| Compound | Space group | Functional | Calculated minimum vertical gap between the valence and conduction bands [eV] | Calculated Eg (with SOC) [eV] |
|---|---|---|---|---|
| CaSnS2 | R-3m | HSE06 | 1.79 | 1.75 |